| compound | case | functional | remark | energy per unit area to cleave the TiSi2 just behind its interfacial layer [J m-2] |
|---|---|---|---|---|
| coincidence interface of C54 TiSi2(001) with bcc Ta(110) | matched at 6:15 surface cells, rotated by 10.7°, Ta strained by 1.6% and 0.2%, with a the shortest axis and c the longest | r2SCAN+rVV10 | not checked against measurements; an idealized interface; its electronic or magnetic state is unsure | 3.46 |